Computed values

* HCHO on Cu(111): rev-vdW-DF2 nearest surface Cu distance from adsorbate C 2.08 Å, nearest surface Cu distance from adsorbate O 2.08 Å, carbon–hydrogen bond length in the adsorbate 1.10 Å, carbon–oxygen bond length in the adsorbate 1.33 Å